DFT-r2SCAN gives B19 PtV (ε_[010] = -0.8%, uniaxial) a DOS within ~0.2 eV of EF of 0.961 states/eV per atom, a mean carrier speed at the Fermi energy of 3.299 10⁵ m/s, a strain energy of 1.532 meV/atom and a longitudinal stress in uniaxial tension (+) or compression (−) of -4.179 GPa.

r2SCAN+rVV10 gives NbMoN [P4/nmm] a DOS within ~0.2 eV of EF of 0.291 states/eV per atom.

DFT-r2SCAN gives NbCo4Al5 [P4/mmm] a DOS within ~0.2 eV of EF of 0.471 states/eV per atom.

optB86b-vdW predicts that Ba2Cu3S5 [Cmmm] (+1% biaxial strain in the (001) plane) has a DOS within ~0.2 eV of EF of 0.343 states/eV per atom.